formula & space group & method & result \\
\hline
Lu2Ni5B4 & C2/m & r2SCAN meta-GGA & magnetic moment per atom 0.0 Bohr magnetons per atom \\
film of hexagonal BN(0001) on trigonal CaMg$_2$Sb$_2$(0001), lattice match 2 & - & r²SCAN+rVV10 & W$_{sep}$ 0.304 J m⁻²; d$_{min}$ (film–substrate) 3.11 Å; interface dipole -0.606 eV \\
Pa-3 RuTe2(100) on Fm-3m CaTe(100) & - & r²SCAN+rVV10 & W$_{sep}$ 0.677 J m⁻²; d$_{min}$ (film–substrate) 3.08 Å; interface dipole 0.788 eV \\
film of orthorhombic RuB$_2$(001) on orthorhombic BiVO$_4$(010) & - & r²SCAN+rVV10 & d$_{min}$ (film–substrate) 2.07 Å; interface dipole -2.03 eV \\